Computed values

When Ti₃Mn₄Li₉O₁₆ (#146) is calculated with r2SCAN, the V/N is 9 A^3/atom.